Computed values

Crystal; Space group; Functional; Result
Sr3Ir2Sn2; Pbcm, orthorhombic; r2SCAN meta-GGA; "mean Bader effective charge Q_B of Sr 1.33 e; mean Bader effective charge Q_B of Ir -1.53 e; mean Bader effective charge Q_B of Sn -0.47 e"
ScMgGa; P63/mmc, hexagonal; r2SCAN meta-GGA; "mean Bader effective charge Q_B of Sc 1.33 e; mean Bader effective charge Q_B of Mg 1.45 e; mean Bader effective charge Q_B of Ga -2.78 e"
Ba3Sn9Bi2; Immm, orthorhombic; r2SCAN meta-GGA; "mean Bader effective charge Q_B of Ba 1.26 e; mean Bader effective charge Q_B of Sn -0.32 e; mean Bader effective charge Q_B of Bi -0.47 e"
Tl2SnTeSe; P21/m, monoclinic; r²SCAN+rVV10; "mean Bader effective charge Q_B of Tl 0.45 e; mean Bader effective charge Q_B of Sn 0.61 e; mean Bader effective charge Q_B of Te -0.66 e; mean Bader effective charge Q_B of Se -0.84 e"
HfTiCu; P4/mmm, tetragonal; r2SCAN meta-GGA; "mean Bader effective charge Q_B of Hf 0.29 e; mean Bader effective charge Q_B of Ti 0.91 e; mean Bader effective charge Q_B of Cu -1.20 e"
Y6Mg5Au; Cmmm, orthorhombic; r2SCAN meta-GGA; "mean Bader effective charge Q_B of Y 1.16 e; mean Bader effective charge Q_B of Mg -0.84 e; mean Bader effective charge Q_B of Au -2.75 e"
FeSc7Cl12; R-3, rhombohedral; r2SCAN meta-GGA; "mean Bader effective charge Q_B of Fe -2.45 e; mean Bader effective charge Q_B of Sc 1.66 e; mean Bader effective charge Q_B of Cl -0.76 e"
LiPbF3; R3c, rhombohedral; r2SCAN meta-GGA; "mean Bader effective charge Q_B of Li 0.91 e; mean Bader effective charge Q_B of Pb 1.60 e; mean Bader effective charge Q_B of F -0.84 e"
FeNi15Ge4; P4/mmm, tetragonal; r2SCAN meta-GGA; "mean Bader effective charge Q_B of Fe 0.55 e; mean Bader effective charge Q_B of Ni -0.09 e; mean Bader effective charge Q_B of Ge 0.21 e"
Ag2TeS; Cm; r²SCAN+rVV10; "mean Bader effective charge Q_B of Ag 0.22 e; mean Bader effective charge Q_B of Te 0.18 e; mean Bader effective charge Q_B of S -0.63 e"
CaRuAl11; C2/m; r2SCAN meta-GGA; "mean Bader effective charge Q_B of Ca 1.33 e; mean Bader effective charge Q_B of Ru -4.52 e; mean Bader effective charge Q_B of Al 0.29 e"
Rb3Cd2FeCl9; C2/m, monoclinic; r²SCAN+U+rVV10; "mean Bader effective charge Q_B of Rb 0.89 e; mean Bader effective charge Q_B of Cd 1.24 e; mean Bader effective charge Q_B of Fe 1.38 e; mean Bader effective charge Q_B of Cl -0.73 e"
AgNb(AsO4)2; P-3m1; r2SCAN meta-GGA; "mean Bader effective charge Q_B of Ag 0.76 e; mean Bader effective charge Q_B of Nb 3.00 e; mean Bader effective charge Q_B of As 2.90 e; mean Bader effective charge Q_B of O -1.19 e"
FrBi(CO3)2; C2/c; r2SCAN meta-GGA; "mean Bader effective charge Q_B of Fr 0.92 e; mean Bader effective charge Q_B of Bi 2.11 e; mean Bader effective charge Q_B of C 2.32 e; mean Bader effective charge Q_B of O -1.28 e"
Ni2Si(P2O7)2; C2/c, monoclinic; r²SCAN+U; "mean Bader effective charge Q_B of Ni 1.45 e; mean Bader effective charge Q_B of Si 3.38 e; mean Bader effective charge Q_B of P 3.90 e; mean Bader effective charge Q_B of O -1.56 e"
ScMgSn; P63/mmc; r2SCAN meta-GGA; "mean Bader effective charge Q_B of Sc 1.24 e; mean Bader effective charge Q_B of Mg 1.48 e; mean Bader effective charge Q_B of Sn -2.72 e"